Calculated properties

compound, symmetry, case, functional, remark, result
HoAgSe2, "I41/amd, No. 141", -, RPBE+D3+U, -, largest spin moment on one atom 3.497 μB
Ca2Mn2N, "P4/mmm, No. 123", -, r2SCAN+rVV10, "doubtful: differences from other cells or methods may come from unequal k-meshes, smearings or other settings", largest spin moment on one atom 4.176 μB
SrNi3Tl3, "Pmmn, No. 59", -, PBE, -, largest spin moment on one atom 0.000 μB
Ti3VO8, "Cmmm, No. 65", ε_biax = -2.4% in the (100) plane, PBEsol, -, "largest spin moment on one atom 0.794 μB; energy relative to the unstrained cell 24.34 meV/atom; mean in-plane stress, positive in tension -16.40 GPa"
AgVF5, "Pnma, No. 62", -, r²SCAN, -, largest spin moment on one atom 0.970 μB
NiMn, "P4/mmm, No. 123", +0.75% [001] uniaxial strain, PBE, -, largest spin moment on one atom 2.782 μB
YCoTeO6, P-31c, -, r²SCAN, -, largest spin moment on one atom 0.000 μB
Cr2BiCo3O8, "R-3m, No. 166", -, PBE+U, -, largest spin moment on one atom 2.700 μB